r2SCAN meta-GGA predicts that Zn2SeTe (Pmmn) has a formation enthalpy of -0.36 eV per atom.
PET-MAD-S 1.6 (machine-learned potential) gives Cu2CdSiS3Te (#8) a formation enthalpy of -0.52 eV per atom.
r2SCAN meta-GGA predicts that C11b NbSi2 (I4/mmm) has a formation enthalpy of -0.42 eV per atom. As measured, NbSi2 (P6222) has a formation enthalpy of -32.1 kcal/mol, or -0.464 eV/atom (298 K).
DFT (PBEsol) gives YScAu2Sn2 (#156) a formation enthalpy of -0.85 eV per atom.
r2SCAN meta-GGA predicts that ZnSnS (P3m1) has a formation enthalpy of -0.21 eV per atom.
HSE06 hybrid DFT predicts that Y6In2O (#225) (remark: doubtful: it includes the strain energy of another functional's geometry) has a formation enthalpy of -0.97 eV per atom.
optB88-vdW gives BiInS3 (#36) (remark: doubtful: it includes the strain energy of another functional's geometry) a formation enthalpy of -0.61 eV per atom.
vdW-DF-cx gives Cs3AlF6 (#139) (remark: doubtful: it includes the strain energy of another functional's geometry) a formation enthalpy of -3.42 eV per atom.